First-principles data

Compound; Space group; System; Functional; γ_surf [J m⁻²]
(100) Ta₈Pd surface; I4/mmm; 9.6 Å film; PBEsol; 3.36